DFT results

## sphalerite ZnTe
revPBE results
average electron effective mass: 0.09 m₀
observed: electron mass 0.12 m_e (cubic (Td), single crystal)

## ordered Ga0.5Al0.5P [R3m], with the lattice vectors of GaAlAs2
vdW-DF-cx results
average electron effective mass: 0.10 m₀

## InGaAlP3 [P3m1], +1.6% uniaxial strain along [0001]
r2SCAN+D3(BJ) results
remark: doubtful
average electron effective mass: 0.15 m₀

## hexagonal La2O2S
r2SCAN results
average electron effective mass: 0.97 m₀

## α-rhombohedral B
vdW-DF2 results
remark: doubtful
average electron effective mass: 1.55 m₀
observed: B (β-rhombohedral, R-3m): electron mass 4.5 m_e

## GaAl2N3 [I4/mmm], uniaxial strain ε = +2% along [100]
PBE results
remark: doubtful
average electron effective mass: 0.35 m₀

## antifluorite Na2O, P = 5 GPa
PBE+D3 results
average electron effective mass: 0.35 m₀

## RbN3 [P4/mmm], P = 8 GPa
SCAN results
average electron effective mass: 0.58 m₀

## Sn3SiO8 [Immm]
PBEsol results
average electron effective mass: 0.22 m₀

## O3-NaScO2 [R-3m], under biaxial strain of +1% in the (0001) plane
PBE results
average electron effective mass: 1.19 m₀

## ordered Zr0.5Hf0.5O2 [I4_1/a], with the lattice vectors of ZrGeO4
PBEsol results
average electron effective mass: 1.02 m₀

## ordered ZnSe0.5Te0.5 [P-4m2], +3% uniaxial deformation along [001], cell otherwise fixed
r2SCAN+rVV10 results
average electron effective mass: 0.12 m₀

## Y2InN3 [P-3m1]
SCAN results
average electron effective mass: 0.44 m₀

## CsAu [Pm-3m]
PBEsol+D3 results
average electron effective mass: 0.21 m₀

## ordered Sc0.5In0.5N [P4/mmm]
SCAN results
average electron effective mass: 0.14 m₀

## zinc-blende BeS [F-43m], at 3 GPa
PBE+D4 results
average electron effective mass: 0.36 m₀

## fluorite CdF2 [Fm-3m]
GLLB-SC results
average electron effective mass: 0.47 m₀
observed: electron mass 0.4 m_e

## ordered Sc0.5Al0.5N [R-3m], +1.6% biaxial (0001) strain at constant perpendicular cell length
LDA results
average electron effective mass: 0.37 m₀

## La2O2Te [I4/mmm], under biaxial strain of +1.5% in the (001) plane
PBEsol results
remark: doubtful
average electron effective mass: 0.46 m₀

## β-SiC, uniaxial strain ε = +1% along [110]
PBE+D3 results
remark: doubtful
average electron effective mass: 0.30 m₀
observed: unstrained SiC (zincblende, F-43m): electron mass 0.31 m_e

## K2CaF4 [I4/mmm]
PBEsol results
average electron effective mass: 0.57 m₀

## K2MgI4 [I4/mmm]
PBEsol results
average electron effective mass: 0.65 m₀

## antifluorite Li2O
r2SCAN results
average electron effective mass: 0.51 m₀

## HfPdPb [F-43m]
LDA results
average electron effective mass: 0.48 m₀